v2-sregTM gives Fe2Ga2S5 in P-3m1 (remark: not the ground state; doubtful: the gap is so narrow that the bands may be crossed or inverted) a computed band gap of 0.0 eV.
HSE predicts that CaF6Re in R-3 ((11-20) plane strained biaxially by -1%) has a computed band gap of 4.0 eV.
HISS gives InLuSe2 in R3m ((0001) plane strained biaxially by +1%) a computed band gap of 1.3 eV.
PBEsol+DMFT predicts that AsRuTa in F-43m has a computed band gap of 0.5 eV.